Calculated properties

La8Ir3PtTe4 [R-3m], 193Ir Mössbauer spectrum; r²SCAN+rVV10; isomer shift against Ir metal (Ir) 3.67 mm/s
rhombohedral Pb4ScTa3O13 [R3m]; DFT-r2SCAN; energy above hull 0.0 meV/atom; cohesive energy 6.20 eV/atom; density 8.98 g/cm³; formation energy with spin-orbit coupling -2.512 eV/atom
tetragonal PbY2O2 [I4/mmm]; DFT-r2SCAN; interband ε2 (0.5 eV) 4.5; interband ε2 (0.75 eV) 1.4; interband ε2 (1 eV) 0.74; interband ε2 (1.25 eV) 0.44; interband ε2 (1.5 eV) 0.29; interband ε2 (2 eV) 0.15
L21 Rh2CuSn; DFT-r2SCAN; plasma frequency 5.15 eV; rms Fermi velocity 6.11 ×10⁵ m/s; resistivity times mean free path 13.4 ×10⁻¹⁶ Ω m²
tetragonal Y5ZnSi2 [I4/mcm]; DFT-r2SCAN; shear modulus 37.8 GPa; Young's modulus 94.5 GPa; Poisson ratio 0.25; density 4.69 g/cm³; hydrostatic bulk modulus 63.4 GPa; universal anisotropy index 0.08
dissakisite-(La) (CaLaMgAl2Si3O12(OH)); DFT-r2SCAN; bulk over shear modulus 1.68; longitudinal sound speed 7.85 km/s; transverse sound speed 4.53 km/s; mean sound speed 5.03 km/s; Debye temperature 682 K; minimum lattice thermal conductivity 2.0 W/(m K)
triclinic Bi4O5F2 [P-1]; DFT-r2SCAN; mean Bader basin volume (Bi) 21.6 Å³; mean Bader basin volume (O) 15.4 Å³; mean Bader basin volume (F) 15.3 Å³
triclinic Ba2Sr3Nb10O30 [P1]; DFT-r2SCAN; distance to the next valence band 0.07 eV
monoclinic Sr2Co2CP2 [C2/m]; DFT-HSE06; sizes of the largest moments within atomic spheres (Co) 1.53 μB
VMn6Al5 [Immm]; DFT-r2SCAN; bulk modulus 91 GPa
orthorhombic Ba3(BO3)2 [Pnnm]; DFT-r2SCAN; hole mass (along c) 1.6 m_e; hole mass (along a) 3.3 m_e; hole mass (along b) 5.2 m_e
orthorhombic Ti3Sb2 [Pnma]; DFT-r2SCAN; electrons per atom (filled shells, Ti 3d) 3.0; band centre from the Fermi level (filled shells, Ti 3d) -1.65 eV; electrons per atom (filled shells, Sb 5s) 1.6; band centre from the Fermi level (filled shells, Sb 5s) -10.18 eV; electrons per atom (filled shells, Sb 5p) 3.8; band centre from the Fermi level (filled shells, Sb 5p) -3.53 eV
monoclinic Ba4Pt2Ga3 [C2/m]; DFT-r2SCAN; unscreened plasma energy of free electrons 2.72 eV; least unscreened plasma energy over polarisations 1.95 eV; lowest plasmon 9.80 eV; plasmonic quality −ε1/ε2 at 633 nm 0.34; sunlight absorbed by an opaque piece 45 %; daylight through a 10 nm film 38 %
tetragonal YAu2Ga2 [I4/mmm]; DFT-r2SCAN; unscreened plasma energy of free electrons 6.12 eV; least unscreened plasma energy over polarisations 5.74 eV; lowest plasmon 13.56 eV; plasmonic quality −ε1/ε2 at 633 nm 0.55; sunlight absorbed by an opaque piece 35 %; daylight through a 10 nm film 38 %
tetragonal BiF4 [I4_1/amd]; DFT-r2SCAN; states at Fermi level with spin-orbit coupling 0.11 per eV per atom
orthorhombic ZnGaAl4 [Cmcm]; DFT-r2SCAN; permittivity at 633 nm (ε1) -42; permittivity at 633 nm (ε2) 26
hexagonal Sc2AsTe [P6_3/mmc]; DFT-r2SCAN; mean Bader basin volume (Sc) 11.7 Å³; mean Bader basin volume (As) 31.3 Å³; mean Bader basin volume (Te) 36.7 Å³
Ba2Co4Ge3As [Amm2]; DFT-r2SCAN; net moment 0.00 μB/atom
tetragonal HfPdAs2 [P4/nmm]; DFT-r2SCAN; volume 17.3 Å³/atom
monoclinic Sr7CaMn5Ti3O24 [Cm]; r²SCAN+U shifted to the HSE06 gap; refractive index at long wavelengths 2.45; electronic permittivity 5.99; refractive index at 589 nm 2.74; birefringence at long wavelengths 0.037; birefringence at 589 nm 0.130; onset of direct absorption at 1 per μm 2.26 eV
orthorhombic Bi12FeO20 [I222]; r²SCAN+U; energy of formation -1.37 eV/atom
monoclinic K2MoF5 [C2/c]; r²SCAN+U; electrons per atom (filled shells, K 3p) 6.0; band centre from the valence band top (filled shells, K 3p) -12.19 eV; electrons per atom (filled shells, Mo 4d) 3.8; band centre from the valence band top (filled shells, Mo 4d) -2.53 eV; electrons per atom (filled shells, F 2p) 5.7; band centre from the valence band top (filled shells, F 2p) -4.15 eV
orthorhombic ScRu6Ga5 [Immm]; DFT-r2SCAN; elastic constant (C11) 341 GPa; elastic constant (C12) 147 GPa; elastic constant (C13) 120 GPa; elastic constant (C22) 319 GPa; elastic constant (C23) 157 GPa; elastic constant (C33) 348 GPa
orthorhombic CuAg5Au2 [Pbam]; DFT-r2SCAN; interband ε2 (0.5 eV) 48; interband ε2 (0.75 eV) 13; interband ε2 (1 eV) 5.4; interband ε2 (1.25 eV) 2.9; interband ε2 (1.5 eV) 1.7; interband ε2 (2 eV) 1.5